At the PBEsol level, InSc$_{2}$N$_{3}$ [P$\bar{3}$m1] (+3.6% shear strain between [0001] and [1-100]) shows a hole effective mass m$_{h}$* harmonically averaged over directions of 0.413 m0. At the GLLB-SC level, ordered Sn$_{0.125}$Ge$_{0.875}$Se [Cm] (+0.8% biaxial strain in the (001) plane) shows a hole effective mass m$_{h}$* harmonically averaged over directions of 1.351 m0. According to PBEsol, B$_{3}$Sb$_{2}$As [Imm2] (+1.5% biaxial strain in the (001) plane, other dimensions held) has a hole effective mass m$_{h}$* harmonically averaged over directions of 0.211 m0, an energy relative to the unstrained structure of 6.143 meV/atom and a mean in-plane stress (negative in compression) of 3.917 GPa. According to PBE, Al$_{2}$YN$_{3}$ [Cm] has a hole effective mass m$_{h}$* harmonically averaged over directions of 2.721 m0.